Calculated properties

Mg2Hf7O16 (R-3) was studied in SevenNet-0 (machine-learned potential), where its Hill shear modulus equals 72.80 GPa, its isotropic Young's modulus in the Voigt–Reuss–Hill (VRH) scheme equals 191.5 GPa, its stiffness matrix element C11 equals 265.8 GPa, its stiffness matrix element C12 equals 132.5 GPa, its stiffness matrix element C13 equals 122.4 GPa and its stiffness matrix element C33 equals 270.2 GPa.
Mg3Rh4Ga (P4/mmm) was studied in HSE06, where its Hill shear modulus equals 78.25 GPa, its isotropic Young's modulus in the Voigt–Reuss–Hill (VRH) scheme equals 198.7 GPa, its stiffness matrix element C11 equals 244.4 GPa, its stiffness matrix element C12 equals 98.97 GPa, its stiffness matrix element C13 equals 96.28 GPa and its stiffness matrix element C33 equals 224.2 GPa.
Within PET-OMAD-S (machine-learned potential), SrSc2InGe (I4mm) is found to have a Hill shear modulus of 23.39 GPa, an isotropic Young's modulus in the Voigt–Reuss–Hill (VRH) scheme of 60.38 GPa, a stiffness matrix element C11 of 60.56 GPa, a stiffness matrix element C12 of 36.14 GPa, a stiffness matrix element C13 of 39.50 GPa and a stiffness matrix element C33 of 90.05 GPa.
Within r²SCAN, In6AsSb5 (Pmm2) is found to have a Hill shear modulus of 22.68 GPa, an isotropic Young's modulus in the Voigt–Reuss–Hill (VRH) scheme of 58.19 GPa, an isotropic Poisson ratio (VRH) of 0.283, a HV (empirical estimate) of 3.425 GPa, a polycrystalline longitudinal elastic wave velocity vl of 3.667 km/s and a shear sound speed (polycrystalline) of 2.018 km/s.
ScAuGa (Imm2) was studied in PET-OMAD-S (machine-learned potential), where its Hill shear modulus equals 54.44 GPa, its isotropic Young's modulus in the Voigt–Reuss–Hill (VRH) scheme equals 139.5 GPa, its structural energy difference relative to the P-6m2 form equals -3.84 meV per atom, its isotropic Poisson ratio (VRH) equals 0.281, its polycrystalline longitudinal elastic wave velocity vl equals 4.300 km/s and its shear sound speed (polycrystalline) equals 2.373 km/s.
Ni5S (C2/m) was studied in r²SCAN, where its Hill shear modulus equals 64.81 GPa, its isotropic Young's modulus in the Voigt–Reuss–Hill (VRH) scheme equals 175.2 GPa, its isotropic Poisson ratio (VRH) equals 0.352, its polycrystalline longitudinal elastic wave velocity vl equals 5.796 km/s, its shear sound speed (polycrystalline) equals 2.769 km/s and its elastic Debye temperature θD equals 421.3 K.
Within MACE-MPA-0 (machine-learned potential), Ag2AlGaS4 (I-42m) is found to have a Hill shear modulus of 20.23 GPa, an isotropic Young's modulus in the Voigt–Reuss–Hill (VRH) scheme of 54.61 GPa, a stiffness matrix element C11 of 70.94 GPa, a stiffness matrix element C12 of 51.25 GPa, a stiffness matrix element C13 of 53.02 GPa and a stiffness matrix element C33 of 94.87 GPa.
Within MACE-MPA-0 (machine-learned potential), ZrCu2Pb (P63/mmc) is found to have a Hill shear modulus of 19.25 GPa, an isotropic Young's modulus in the Voigt–Reuss–Hill (VRH) scheme of 54.41 GPa, a stiffness matrix element C11 of 134.3 GPa, a stiffness matrix element C12 of 123.7 GPa, a stiffness matrix element C13 of 67.64 GPa and a stiffness matrix element C33 of 159.5 GPa.
Within PBEsol, KLaSn2O6 (P4/mmm) is found to have a Hill shear modulus of 87.73 GPa, an isotropic Young's modulus in the Voigt–Reuss–Hill (VRH) scheme of 221.8 GPa, a stiffness matrix element C11 of 293.5 GPa, a stiffness matrix element C12 of 77.27 GPa and a stiffness matrix element C13 of 92.63 GPa.
Within PET-MAD-S 1.6 (machine-learned potential), Ga13P2 (R-3m) is found to have a Hill shear modulus of 23.19 GPa, an isotropic Young's modulus in the Voigt–Reuss–Hill (VRH) scheme of 60.52 GPa, a stiffness matrix element C11 of 91.66 GPa, a stiffness matrix element C12 of 38.48 GPa, a stiffness matrix element C13 of 27.82 GPa and a stiffness matrix element C33 of 93.70 GPa.
Within EAM (force field), FeCo2Pt5 (Cm) is found to have a Hill shear modulus of 71.29 GPa, an isotropic Young's modulus in the Voigt–Reuss–Hill (VRH) scheme of 195.6 GPa, a maximum phonon frequency at Γ (simulation cell) of 228.5 cm⁻¹, an energy per atom referenced to the Cmmm atomic arrangement of -3.606 meV per atom, an isotropic Poisson ratio (VRH) of 0.372 and a polycrystalline longitudinal elastic wave velocity vl of 4.425 km/s.
Within PET-MAD-S 1.6 (machine-learned potential), Al6PAs5 (R3) is found to have a Hill shear modulus of 41.27 GPa, an isotropic Young's modulus in the Voigt–Reuss–Hill (VRH) scheme of 103.6 GPa, a stiffness matrix element C11 of 132.1 GPa, a stiffness matrix element C12 of 47.33 GPa, a stiffness matrix element C13 of 31.39 GPa and a stiffness matrix element C33 of 152.1 GPa.